r²SCAN+rVV10 run on 3C-SiC(001)-2×1 with H on all other surface sites, reaction NH3(g) → NH2* + H* (dissociative adsorption) at the two atoms of one dimer (bare Si and bare Si), 1.52 nm² cell finished: N-Si bond length of the newly formed bond in the product = 1.71 angstrom, H-Si bond length of the newly formed bond in the product = 1.49 angstrom